Calculated properties

- single Se atom interacting with a perfect free-standing monolayer of 1H-WSe2: r²SCAN+rVV10 (remark: r2SCAN+rVV10 missed the one such barrier measured; bonds of the sheet break open; new bonds form within the sheet; the atom probably desorbs more easily than it passes; the top is a crossing of two spin states, not a saddle; changing places with one of the sheet's atoms may be far easier) activation energy for crossing the sheet from the site where it lands 5.51 eV
- single Mn atom on freestanding graphene with a H-terminated four-atom hole (one C and its three neighbours), one H on each of 6 rim atoms: HSE06+rVV10 on r²SCAN+rVV10 geometries (remark: not checked against measurements) permeation barrier across the sheet, referenced to the landing site 0.87 eV